{"compound": "TiCsTe2", "space_group": "C2/c", "system": "(001) face, 5.9 Å thick film", "method": "r²SCAN", "largest local spin magnetic moment μ_spin [μB]": 0.951}
{"compound": "In3Ho", "space_group": "Pm-3m", "system": "(111) face, 5.3 Å thick film", "method": "PBEsol+SOC", "γ_surf [J m⁻²]": 0.83}
{"compound": "TiRb2Br4I2", "space_group": "C2/m", "system": "(010) face, 15.0 Å thick film", "method": "N12-SX", "electron affinity [eV]": 4.23}
{"compound": "IrMnZr", "space_group": "C2/m", "method": "HSE06", "electronic DOS in a window of about ±0.4 eV centered on the Fermi energy [states/eV per atom]": 0.629, "spin polarisation in the vicinity of the Fermi level [%]": 0.08, "largest local spin magnetic moment μ_spin [μB]": 3.677}
{"compound": "BaSi4O9", "space_group": "P-6c2", "system": "Se substituting for Si (6-fold site), 1 in 8", "method": "GGA-PBEsol", "substitution energy E_sub [eV]": 7.60}
{"compound": "LaBaO2I", "space_group": "I4mm", "method": "r²SCAN", "elastic tensor component C44 [GPa]": 8.48, "Poisson's ratio (Voigt–Reuss–Hill average)": 0.288, "vL (polycrystal) [km s⁻¹]": 3.333, "polycrystalline shear wave velocity [km s⁻¹]": 1.818, "θD from the mean sound velocity [K]": 203.7}
{"compound": "AgAuHf", "space_group": "P4/nmm", "system": "(100) face, 10.3 Å thick film", "method": "HSE06", "vacuum work function [eV]": 3.71}
{"compound": "In8AuY2", "space_group": "P4/mmm", "system": "neutral yttrium self-interstitial, calculated in a cell of 33 atoms", "method": "GGA-PBEsol", "electronic DOS in a window of about ±0.4 eV centered on the Fermi energy [states/eV per atom]": 0.423}
{"compound": "GaZn3Sr3", "space_group": "P-1", "system": "(001) face, 14.6 Å thick film", "method": "MS0", "remark": "doubtful: it includes the strain energy of another functional's geometry", "γ_surf [J m⁻²]": 0.72}
{"compound": "Ruddlesden-Popper SnBa2O4", "space_group": "I4/mmm", "system": "sodium on the barium site, 1 of 10 replaced", "method": "GGA-PBEsol", "calculated largest spacing between adjacent energy levels near the Fermi level [eV]": 2.795, "calculated energy gap between occupied and unoccupied states [eV]": 0.000}
{"compound": "Sn4Zn2Sr3", "space_group": "C2/m", "method": "r²SCAN", "formation energy from the elements [eV atom⁻¹]": -0.58}
{"compound": "Zn2Ni3La", "system": "thin (110)-oriented layer, ≈12-Å-thick layer with the outermost Ni substituted by Co, indices in the ordered crystal's lattice basis", "method": "HSE12", "magnetic moment [μB/atom]": 0.19}
{"compound": "lithium niobate-type TiMgO3", "system": "nickel on the titanium site, 1 of 8 replaced", "method": "BEEF-vdW", "remark": "doubtful", "calculated largest spacing between adjacent energy levels near the Fermi level [eV]": 1.544, "experiment": "undoped TiMgO3 (R-3): band gap = 3.7 eV (298 K)"}
{"compound": "B2 AlPd", "space_group": "Pm-3m", "system": "cobalt on the aluminum site, 1 of 16 replaced", "method": "r²SCAN+rVV10", "remark": "doubtful", "substitution energy E_sub [eV]": 1.47}
{"compound": "Ga2Cd3La2", "space_group": "C2/m", "method": "r²SCAN", "bulk modulus B [GPa]": 60}
{"compound": "CdHg2SSe2", "space_group": "Cmc21", "system": "(100) surface, 12.8 Å film", "method": "vdW-DF2", "VBM depth below vacuum [eV]": 5.87}
{"compound": "LaIr3Ni2", "space_group": "P6/mmm", "system": "neutral La vacancy, 36-atom cell", "method": "HSE06", "electronic DOS in a window of about ±0.4 eV centered on the Fermi energy [states/eV per atom]": 0.612}
{"compound": "Ga2NiRhSr", "space_group": "I-4m2", "system": "(100) face, 4.1 Å thick film", "method": "r²SCAN", "γ_surf [J m⁻²]": 1.21}
{"compound": "Zr2Al2Si2C5", "space_group": "R-3m", "method": "LDA", "electronic DOS in a window of about ±0.4 eV centered on the Fermi energy [states/eV per atom]": 0.131}
{"compound": "PtNi3O8", "space_group": "P-3m1", "method": "HSE06", "remark": "doubtful: it includes the strain energy of another functional's geometry", "formation energy from the elements [eV atom⁻¹]": -0.58}
{"compound": "Ta5As2P3", "space_group": "P-6m2", "system": "neutral Ta vacancy (site 3 of 3), 30-atom cell, from the pure elements", "method": "HSE06", "remark": "doubtful: it includes the strain energy of another functional's geometry", "energy of formation [eV]": 5.15}
{"compound": "InCu2LaO4", "space_group": "P-3m1", "system": "(11-20) face, 9.0 Å thick film", "method": "r²SCAN+rVV10", "electron affinity [eV]": 3.20}
{"compound": "Al3AgPt4Y2", "space_group": "P-4m2", "method": "r²SCAN", "lattice constant a [Å]": 4.065, "lattice parameter c [Å]": 11.22}
{"compound": "Cs2CdPb", "space_group": "Cm", "method": "HSE06", "lattice constant a [Å]": 17.99, "b [Å]": 14.33, "lattice parameter c [Å]": 12.20}
{"compound": "Au2InSb", "space_group": "P-6m2", "system": "(11-20) face, 6.5 Å thick film", "method": "r²SCAN", "⟨dNN⟩ [Å]": 2.763, "slab thickness d between the centres of the outermost atoms [Å]": 4.651, "minimum interatomic distance [Å]": 2.705}
{"compound": "alpha-Cr", "system": "substitutional cobalt atom, 1 of 32 replaced", "method": "r²SCAN", "remark": "doubtful", "electronic DOS in a window of about ±0.4 eV centered on the Fermi energy [states/eV per atom]": 0.238, "spin polarisation in the vicinity of the Fermi level [%]": 46.75, "total magnetization of the cell [μB]": 3.7, "largest local spin magnetic moment μ_spin [μB]": 2.630}
{"compound": "MgZnHfO4", "space_group": "Imma", "system": "neutral Mg-on-Hf antisite, 28-atom cell, from the pure elements", "method": "HSE06", "remark": "doubtful: it includes the strain energy of another functional's geometry", "energy of formation [eV]": 8.70}
{"compound": "GaCuBr4", "space_group": "I-4", "method": "GGA-PBEsol", "bulk modulus B [GPa]": 9}
{"compound": "ordered ZnS0.25Te0.75", "space_group": "Cm", "system": "aluminum on the zinc site (site 4 of 4), 12.5% Al doping", "method": "HSE06", "calculated largest spacing between adjacent energy levels near the Fermi level [eV]": 1.439, "calculated energy gap between occupied and unoccupied states [eV]": 0.000}
{"compound": "Pb4SeS3", "space_group": "Cmmm", "method": "r²SCAN", "atomic volume [Å3/atom]": 27.4}
{"compound": "NiCN2", "space_group": "Cmcm", "system": "neutral C-on-Ni antisite, 32-atom cell, from the pure elements", "method": "BEEF-vdW", "remark": "doubtful: it includes the strain energy of another functional's geometry", "energy of formation [eV]": 2.95}
{"compound": "BiAsS3", "space_group": "Pnma", "system": "(010) face, 5.7 Å thick film", "method": "HSE06", "electron affinity [eV]": 4.26}